Computed values

Task: estimate the r²SCAN result for Hf3Zr2TiN6 [#12] (ε = +3.6% along [001], all other strain components zero).
Answer: DOS within ~0.4 eV of E_F 0.322 states/eV per atom and σ (uniaxial, tension positive) 15.02 GPa

Task: estimate the r²SCAN result for GeFe2O4 [Fd-3m] (+2.4% biaxial strain in the (110) plane, other dimensions held).
Answer: total magnetic moment per atom 1.14 μB/atom

Task: estimate the MEAM (force field) result for Fe3Ni5 [Pmm2] (+0.5% biaxial strain in the (001) plane).
Answer: strain energy E_s 0.515 meV atom⁻¹ and mean biaxial stress (tension positive) 1.449 GPa

Q: What does HSE06@PBE give for AlPS4 [#112] ((001)-plane biaxial strain: +2%)?
A: The theoretical minimum vertical band gap is 3.845 eV.